Crystal & System & Theory & Remark & Closest bonding distance of adsorbate Cl to surface Mo [Å] & Largest adsorption-induced change in Cl-H bond length [Å] \\
\hline
adsorbed HCl on bare Mo(110) & undissociated, 0.89 molecules/nm² & r2SCAN+rVV10 & at best metastable, as a reacted form is lower in r2SCAN+rVV10 & 2.67 & 0.017 \\